With MACE-MPA-0 (machine-learned potential), we obtain for CaAgZnSi₂ (I-4m2, No. 119) a bulk elastic modulus of 71 GPa.

With BEEF-vdW, we obtain for FePtAl (P63/mmc) a bulk elastic modulus of 154 GPa.

Calculations on Al₂STe₂ (Imm2, No. 44) with r2SCAN meta-GGA yield a bulk elastic modulus of 26 GPa.

Calculations on Ta₅Sb (P-62m, No. 189) with SevenNet-l3i5 (machine-learned potential) (remark: doubtful: the cell is unstable against strain in DFT) yield a bulk elastic modulus of 181 GPa.

Calculations on MnFePtNi5 (Amm2) with MACE-MPA-0 (machine-learned potential) yield a bulk elastic modulus of 203 GPa.

Calculations on La₂AlSi (Amm2, No. 38) with PET-OMat-S (machine-learned potential) yield a bulk elastic modulus of 52 GPa.

Calculations on CuHg2AlTe4 (Pmn21) with PET-OMAD-S+D3(BJ) (machine-learned potential) yield a bulk elastic modulus of 52 GPa.

Calculations on InGa₂AlSb₄ (I-4, No. 82) with HSE06 hybrid DFT yield a bulk elastic modulus of 52 GPa.

Calculations on Cu4CdSn (C2/m) with PET-MAD-S 1.6 (machine-learned potential) yield a bulk elastic modulus of 106 GPa.

Calculations on Mg₆Ir₂Ag (P-3m1, No. 164) with r2SCAN meta-GGA yield a bulk elastic modulus of 87 GPa.

Calculations on YRh₂Al₂ (I4/mmm, No. 139) with MACE-MPA-0 (machine-learned potential) yield a bulk elastic modulus of 113 GPa.

Calculations on ScHfPt4Si2 (Amm2) with SevenNet-0 (machine-learned potential) yield a bulk elastic modulus of 190 GPa.